When MnP-type iron(III) phosphide (space group Pnma) is calculated with WC (remark: doubtful), the mean density of states in a window of roughly ±0.2 eV centred on EF is 0.262 states/eV per atom.

We ran DFT-PBEsol on BeAl (space group P6̄m2) (pressurized to 16 GPa) and found that its mean density of states in a window of roughly ±0.2 eV centred on EF is 0.377 states/eV per atom and its average Fermi velocity is 11.45 10⁵ m/s.

When Ta₃WHfC₅ (space group Imm2) is calculated with DFT-PBE, the mean density of states in a window of roughly ±0.2 eV centred on EF is 0.329 states/eV per atom.

When LiNbSe₃ (space group R3̄c) is calculated with DFT-r2SCAN (remark: doubtful), the mean density of states in a window of roughly ±0.2 eV centred on EF is 0.126 states/eV per atom.

We ran DFT-PBEsol on CuAl₂ (copper dialuminide) (space group I4/mmm) and found that its mean density of states in a window of roughly ±0.2 eV centred on EF is 0.348 states/eV per atom and its average Fermi velocity is 11.57 10⁵ m/s.

When MnCo₂ (space group P3̄m1) (ε_[11̄00] = -1%, uniaxial) is calculated with DFT-r2SCAN, the mean density of states in a window of roughly ±0.2 eV centred on EF is 1.477 states/eV per atom and the average Fermi velocity is 2.968 10⁵ m/s.

When MnFe₄Pt₂Co₃ (space group Pm) is calculated with DFT-PBEsol, the mean density of states in a window of roughly ±0.2 eV centred on EF is 0.583 states/eV per atom, the spin polarization near the Fermi level is -38.71 % and the largest atomic spin magnetic moment is 3.550 Bohr magnetons.

We ran SCAN on L12 ZrIr₃ (space group Pm3̄m) and found that its mean density of states in a window of roughly ±0.2 eV centred on EF is 0.615 states/eV per atom and its average Fermi velocity is 5.444 10⁵ m/s.

When HfTaS₃Se (space group P3m1) (ε_[11̄00] = -2.25%, uniaxial) is calculated with r²SCAN+D3(BJ)-ATM, the mean density of states in a window of roughly ±0.2 eV centred on EF is 0.345 states/eV per atom, the strain-induced change in total energy is 4.874 meV atom⁻¹ and the uniaxial normal stress (compression negative) is -3.226 GPa.

We ran DFT-PBE on Hf₂TiS₆ (space group Immm) and found that its mean density of states in a window of roughly ±0.2 eV centred on EF is 0.447 states/eV per atom, its spin polarization near the Fermi level is 57.57 % and its largest atomic spin magnetic moment is 0.280 Bohr magnetons.

When PtNi3Al4 (space group R3) is calculated with PW91, the mean density of states in a window of roughly ±0.2 eV centred on EF is 0.270 states/eV per atom.

We ran AM05 on W2Mo (space group P-3m1) (-1.5% biaxial strain in the (0001) plane) and found that its mean density of states in a window of roughly ±0.2 eV centred on EF is 0.483 states/eV per atom and its average Fermi velocity is 8.171 10⁵ m/s.

We ran DFT-PBEsol on AuGa₂ (space group Fm3̄m) and found that its mean density of states in a window of roughly ±0.2 eV centred on EF is 0.309 states/eV per atom and its average Fermi velocity is 11.25 10⁵ m/s.

When BaZrPI (space group R3m) is calculated with revTPSS (remark: doubtful), the mean density of states in a window of roughly ±0.2 eV centred on EF is 0.365 states/eV per atom.

When hexagonal close-packed lutecium (pressurized to 2 GPa) is calculated with DFT-PBEsol, the mean density of states in a window of roughly ±0.2 eV centred on EF is 1.594 states/eV per atom, the Drude plasma energy ħω_p averaged over directions is 4.566 eV, the free-carrier plasma energy in the ab plane is 3.864 eV, the free-carrier plasma energy in the c direction is 5.717 eV, the (ρλ)_avg over directions is 9.085 10⁻¹⁶ Ω m² and the ab-plane ρ × λ is 12.99 10⁻¹⁶ Ω m².

We ran WC on Ag3Zn (space group Pm-3m) (remark: doubtful) and found that its mean density of states in a window of roughly ±0.2 eV centred on EF is 0.259 states/eV per atom.